Computed values

We ran PBEsol on HSE06 geometries on interstitial C in monoclinic ZrO2 [P21/c] (charge -1, spin 1/2, about C1 symmetry, nucleus: Zr with 7 O at 2.13 to 2.33 Å and 1 C at 2.19 Å, 2.19 Å from the atom with the most spin) (remark: this charge is never the stable one; the isotropic part is numerically unsure by about 3 MHz; the isotropic part lacks core polarization) and found that its isotropic ⁹¹Zr HFCC is -9.63 MHz.